Calculated properties

La2AsSe (P4/mmm), S_Se defect, 1 out of 8 / r²SCAN / density of states within about 0.4 eV of the Fermi level: 0.379 states/eV per atom
ordered Ta1.5Nb1.5Pt (R32) / GGA-PBEsol / density of states within about 0.4 eV of the Fermi level: 1.024 states/eV per atom
D019 Co3Mo, Sc_Co defect, 1 out of 18 / GGA-PBEsol / density of states within about 0.4 eV of the Fermi level: 1.007 states/eV per atom / net spin moment of the cell: 0.001 μB / largest spin moment on one atom: 0.000 μB
Cu2Pd7 (P-31m), Zn_Cu defect, 25% Zn doping / HSE / density of states within about 0.4 eV of the Fermi level: 0.739 states/eV per atom
Mo4TaN5 (Amm2) / HSE / density of states within about 0.4 eV of the Fermi level: 0.415 states/eV per atom
InMg8 (I4/mmm), neutral B_i defect, cell size N_atoms = 27 / GGA-PBEsol / density of states within about 0.4 eV of the Fermi level: 0.371 states/eV per atom
MnP-type nickel monosilicide (Pnma) / OFR2 / density of states within about 0.4 eV of the Fermi level: 0.275 states/eV per atom
ordered Hf0.5Zr0.5NbN2 (P-6m2), neutral V_N defect (next to 3 Nb and 3 Zr), cell size N_atoms = 32 / MGGAC / density of states within about 0.4 eV of the Fermi level: 0.371 states/eV per atom
RuN2 (Pnnm), Ni substituting for Ru, 1 in 8 / r²SCAN / density of states within about 0.4 eV of the Fermi level: 0.388 states/eV per atom
Sc2CoGa (P4/mmm), Al substituting for Co, 1 in 8 / GGA-PBEsol / density of states within about 0.4 eV of the Fermi level: 0.542 states/eV per atom / spin polarisation near the Fermi level: 4.49 % / net spin moment of the cell: 3.723 μB / largest spin moment on one atom: 0.780 μB
Rb2NbCl6 (Fm-3m) / r²SCAN / density of states within about 0.4 eV of the Fermi level: 0.809 states/eV per atom
zirconium digermanide (ZrGe2) (P2_1/m) / r²SCAN / density of states within about 0.4 eV of the Fermi level: 0.280 states/eV per atom / shear modulus (Hill average): 77.93 GPa / Young's modulus (Hill average): 191.2 GPa / Poisson's ratio (Hill average): 0.227 / longitudinal speed of sound in a polycrystal: 5.544 km/s / transverse speed of sound in a polycrystal: 3.296 km/s
Ti4Hf3N7 (R-3m), H_N defect (site 4 of 4), 14.3% H doping / vdW-DF-cx / density of states within about 0.4 eV of the Fermi level: 0.404 states/eV per atom
LaYAgAl (P4mm), In substituting for Al, 1 in 8 / HSE03 / density of states within about 0.4 eV of the Fermi level: 0.610 states/eV per atom
Rh4Sc (C2/m), La_Sc defect, 1 out of 6 / r²SCAN / density of states within about 0.4 eV of the Fermi level: 1.030 states/eV per atom
AgTi3S6 (P-31c) / LDA / density of states within about 0.4 eV of the Fermi level: 0.475 states/eV per atom